First-principles data

When gaseous InEtCl2 (name: dichloro(ethyl)indium) is calculated with ωB97X-D3(BJ), the central atom–ligand distance d(In–C) is 2.128 Å, the central atom–ligand distance d(In–Cl) is 2.320 Å, the smallest C–In–Cl bond angle is 121 deg, the widest C–In–Cl angle is 127 deg and the ∠Cl–In–Cl is 111 deg.
We ran ωB97X-D3(BJ) on gaseous InMe2(NEtMe)⁻ (doublet, anion of: (ethylmethylamido)dimethylindium) and found that its central atom–ligand distance d(In–C) is 2.221 Å, its In–N distance is 2.154 Å, its ∠C–In–C is 110 deg, its smallest C–In–N bond angle is 103 deg and its widest C–In–N angle is 109 deg.
We ran ωB97X-D3(BJ) on the entrance-channel complex of the gas-phase In(CH3)3 + CH3OH → In(CH3O)(CH3)2 + CH4 protolysis (multiplicity = 1) and found that its r(In–C) of the scissile bond is 2.16 Å, its Mayer bond order of the In–C bond broken in the reaction is 1.03, its r(H–O) of the scissile bond is 0.96 Å, its Mayer bond order of the H–O bond broken in the reaction is 0.96, its distance between the In and O atoms that become bonded in the reaction is 2.42 Å and its bond order (Mayer) of the In–O bond formed on going from reactants to products is 0.18.
We ran ωB97X-D3(BJ) on gaseous InMe2(acac)⁻ (doublet, anion of: (acetylacetonato)dimethylindium) and found that its central atom–ligand distance d(In–C) is 2.173 Å, its central atom–ligand distance d(In–O) is 2.091 Å, its ∠C–In–C is 124 deg, its smallest C–In–O bond angle is 108 deg, its widest C–In–O angle is 109 deg and its ∠O–In–O is 94 deg.
We ran ωB97X-D3(BJ) on gaseous InMe(NH2)⁺ (singlet, cation of: amido(methyl)indium) and found that its In–C distance is 2.071 Å, its In–N distance is 1.932 Å and its θ_C-In-N is 176 deg.
When gaseous InEt2(hmds)⁺ (doublet, cation of: (bis(trimethylsilyl)amido)diethylindium (INCA-1)) is calculated with ωB97X-D3(BJ), the central atom–ligand distance d(In–C) is 2.121 Å, the In–N distance is 2.220 Å, the ∠C–In–C is 148 deg and the θ_C-In-N is 106 deg.
When gaseous InEt2⁻ (singlet, anion of: diethylindium) is calculated with ωB97X-D3(BJ), the central atom–ligand distance d(In–C) is 2.285 Å and the ∠C–In–C is 93 deg.
When gaseous InMe2(NMe2)⁺ (doublet, cation of: (dimethylamido)dimethylindium) is calculated with ωB97X-D3(BJ), the central atom–ligand distance d(In–C) is 2.098 Å, the In–N distance is 2.294 Å, the ∠C–In–C is 156 deg and the θ_C-In-N is 102 deg.
When gaseous InMe2(NC4H8) (name: dimethyl(pyrrolidino)indium) is calculated with ωB97X-D3(BJ), the central atom–ligand distance d(In–C) is 2.138 Å, the In–N distance is 2.019 Å, the ∠C–In–C is 133 deg and the θ_C-In-N is 113 deg.
We ran ωB97X-D3(BJ) on gaseous InMe2(NEtMe)⁺ (doublet, cation of: (ethylmethylamido)dimethylindium) and found that its central atom–ligand distance d(In–C) is 2.100 Å, its In–N distance is 2.278 Å, its ∠C–In–C is 155 deg and its θ_C-In-N is 102 deg.
We ran ωB97X-D3(BJ) on gaseous In(iPr)2⁺ (singlet, cation of: diisopropylindium) and found that its central atom–ligand distance d(In–C) is 2.117 Å and its ∠C–In–C is 179 deg.
When gaseous InMe(NHtBu)⁺ (singlet, cation of: (tert-butylamido)(methyl)indium) is calculated with ωB97X-D3(BJ), the central atom–ligand distance d(In–C) is 2.070 Å, the In–N distance is 1.929 Å and the θ_C-In-N is 179 deg.
When gaseous In(iPr)3⁻ (doublet, anion of: triisopropylindium) is calculated with ωB97X-D3(BJ), the central atom–ligand distance d(In–C) is 2.243 Å, the smallest angle between two In–C bonds at the same In atom is 107 deg and the largest carbon–indium–carbon bond angle is 109 deg.
When gaseous InMe(NHtBu) (name: (tert-butylamido)(methyl)indium) is calculated with ωB97X-D3(BJ), the central atom–ligand distance d(In–C) is 2.182 Å, the In–N distance is 2.035 Å and the θ_C-In-N is 122 deg.
When gaseous In(tBu)2 (name: bis(tert-butyl)indium) is calculated with ωB97X-D3(BJ), the central atom–ligand distance d(In–C) is 2.230 Å and the ∠C–In–C is 118 deg.